According to r²SCAN+rVV10, ZnSi5P (P-3m1) has a total magnetic moment per atom of 0.00 μ_B/atom.